DFT results

1. 2H-InAs, (10-10) face, 11.1 Å thick film: PBEsol avg. NN distance rNN 2.603 Å, slab thickness between the outermost nuclei 9.291 Å, shortest nearest-neighbor distance 2.550 Å
2. rhombohedral ZnSiO3 (R32): rigid-ion Morse (force field) single-crystal elastic constant C44 44.06 GPa, Voigt-Reuss-Hill Poisson ratio ν_VRH 0.349, longitudinal sound velocity vl (polycrystalline) 7.781 km s⁻¹, polycrystalline shear wave velocity 3.744 km s⁻¹, θD from the mean sound velocity 603.5 K
3. orthorhombic WMoN2 (Imm2), (100) face, 5.7 Å thick film: r²SCAN (remark: doubtful) density of states N(E) averaged over approximately EF ± 0.2 eV 0.274 states/eV per atom
4. HfSSe, sheet: PBEsol VBM depth below vacuum 5.68 eV
5. monoclinic In3Ga3Se5Te (Cm): r²SCAN+D3(BJ) lattice parameter a 20.22 Å, unit-cell edge length b 3.936 Å, unit-cell edge length c 9.500 Å, volumetric mass density 5.315 g/cm^3, avg. NN distance rNN 2.522 Å, conventional unit cell angle β 117.2 deg
6. trigonal B2NP (P3m1), (11-20) face, 7.2 Å thick film: PBEsol VBM depth below vacuum 4.93 eV
7. rhombohedral Zr3Si3N8 (R3), V_N^{×} (next to 3 Si), vs. pure elements, 28 atoms/cell: r²SCAN E_f 5.10 eV
8. Zn2SnO4 (Pbam): rigid-ion Morse (force field) cell volume per atom 11.4 Å3/atom
9. B2 PtAl (Pm-3m), neutral Pt vacancy, 32-atom cell: PBEsol density of states N(E) averaged over approximately EF ± 0.4 eV 0.364 states/eV per atom
10. rhombohedral CdZnTe2 (R3m), (11-20) face, 4.4 Å thick film: PBE0@PBE VBM depth below vacuum 6.24 eV
11. A15 Nb3Sn (Pm-3n), As substituting for Sn, 12.5% As: PBEsol (remark: doubtful) density of states N(E) averaged over approximately EF ± 0.4 eV 0.981 states/eV per atom
12. tetragonal Cs2PbGeI4Br2 (I4/mmm): PBEsol formation energy from the elements -1.17 eV per atom